Calculated properties

According to DFT (r2SCAN), BWO in C2/m has an electron effective mass of 2.67 electron masses.

At the DFT (LDA) level, C5H4N2O2 in P21/m (at 1 GPa) (remark: doubtful) shows an electron effective mass of 3.14 electron masses.

According to PBEsol+D3(BJ), Ba2Lu2O5 in Ima2 has an electron effective mass of 0.45 electron masses.

According to rev-vdW-DF2, GaBN2 in Aem2 has an electron effective mass of 0.54 electron masses.

According to rVV10, C7H6FN3O4S2 in P1 (-1.2% biaxial strain in the (001) plane) (remark: doubtful: the cell isn't fully relaxed) has an electron effective mass of 5.26 electron masses.

According to DFT (r2SCAN), MnNa2Se4Si in P-4 (remark: doubtful) has an electron effective mass of 2.82 electron masses.

At the rev-vdW-DF2 level, Bi2OTe2 in P4/nmm (at 2 GPa) shows an electron effective mass of 0.19 electron masses.

According to DFT-PBEsol, Mg3CdZn2S6 in Cm has an electron effective mass of 0.21 electron masses.